DFT results

* Al(CH$_{3}$)$_{3}$(ads) on (Al,Ni)-terminated NiAl(110) with Cl preadsorbed at 7.5 nm⁻², simulation cell of 0.94 nm² in the surface plane: RPBE//rev-vdW-DF2 (remark: a rough estimate, and no saddle) energy to press the molecule through the layer, relative to the gas 1.73 eV
* Al(CH$_{3}$)$_{2}$Cl* on Al-terminated θ-CuAl$_{2}$(001) precovered by CH$_{3}$* at 6.8 nm⁻², simulation cell of 1.46 nm² in the surface plane: RPBE//rev-vdW-DF2 (remark: a rough estimate, and no saddle) energy to press the molecule through the layer, relative to the gas 1.61 eV
* H2 adsorbed on Ru(0001) precovered with 2.5 chd per nm², 1.59 nm² cell, chd: 1,3-cyclohexadiene: rev-vdW-DF2 (remark: a rough estimate, and no saddle) energy to press the molecule through the layer, relative to the gas 0.14 eV
* Si$_{2}$H$_{6}$ adsorbed on Mo(110) with an Cl precoverage of 8.9 nm⁻², simulation cell of 1.12 nm² in the surface plane: optB88-vdW//rev-vdW-DF2 (remark: a rough estimate, and no saddle) energy to press the molecule through the layer, relative to the gas 0.53 eV
* IrH(PF3)4 adsorbed on Si-terminated IrSi(011) (axes b < a < c) precovered with 5.1 Cl per nm², simulation cell of 1.57 nm² in the surface plane: rev-vdW-DF2 (remark: a rough estimate, and no saddle) energy to press the molecule through the layer, relative to the gas 0.57 eV
* Si3H8 adsorbed on Si-terminated TaSi2(10-12) precovered with 9.2 Cl per nm², 1.53 nm² cell: rev-vdW-DF2 (remark: may include a further rebuilding of the surface; the layer is metastable; a rough estimate, and no saddle; the path's top lies elsewhere) energy to press the molecule through the layer, relative to the gas 1.58 eV
* adsorbed Si$_{2}$H$_{6}$ on the Si-terminated (111) surface of C54-phase TiSi$_{2}$ at a CH$_{3}$CH(CH$_{3}$)O precoverage of 4.4 nm⁻², simulation cell of 1.36 nm² in the surface plane: RPBE//rev-vdW-DF2 (remark: the search may have missed a lower arrangement of the layer; a rough estimate, and no saddle) energy to press the molecule through the layer, relative to the gas 1.54 eV
* Ir(acac)(CO)2 adsorbed on Ir(111) precovered with 2.5 acac per nm², 1.61 nm² cell, acac: acetylacetonate: RPBE//rev-vdW-DF2 (remark: a rough estimate, and no saddle; the path's top lies elsewhere) energy to press the molecule through the layer, relative to the gas 4.06 eV